DFT results

SrAg2RhF8 in P2/m, monoclinic by r²SCAN → d_NN(Rh–F) 1.95 Å, d_NN(Ag–F) 2.31 Å, d_NN(Sr–F) 2.44 Å
Rb2SrUS4 in P2/m by r²SCAN+rVV10 → d_NN(U–S) 2.68 Å, d_NN(Sr–S) 2.96 Å, d_NN(Rb–S) 3.25 Å